DFT results

Formula & Space group & Method & Result \\
\hline
LaGaSi & P3m1 & DFT (r2SCAN) & elastic stiffness constant C$_{11}$ 169 GPa; elastic stiffness constant C$_{12}$ 41.8 GPa; elastic stiffness constant C$_{13}$ 46.3 GPa; elastic stiffness constant C$_{33}$ 88.0 GPa; elastic stiffness constant C$_{44}$ 70.0 GPa; elastic stiffness constant C$_{14}$ -12.2 GPa \\
Li$_2$AgSn & F-43m & DFT (r2SCAN) & occupation n_4d per Ag atom 9.8; normalized first moment of the occupied Ag 4d projected density of states about E$_F$ -5.09 eV; occupation n_5s per Sn atom 1.6; normalized first moment of the occupied Sn 5s projected density of states about E$_F$ -7.47 eV; occupation n_5p per Sn atom 3.7; normalized first moment of the occupied Sn 5p projected density of states about E$_F$ -2.21 eV \\
Pt$_3$Cu$_2$In & Cmmm & DFT (r2SCAN) & mean imaginary dielectric constant ε₂ due to interband transitions at wavelengths of 800 to 2500 nm 21 \\
V$_4$ZnSnC$_2$ & P-6m2 & DFT (r2SCAN) & ⟨q$_{Bader}$⟩(V) 1.22 e; ⟨q$_{Bader}$⟩(Zn) -0.57 e; ⟨q$_{Bader}$⟩(Sn) -0.61 e; ⟨q$_{Bader}$⟩(C) -1.84 e \\